Simulation summary

* AuCuO (#67), pressurized to 1.5 GPa: LDA average volume per atom 14.2 Å^3/atom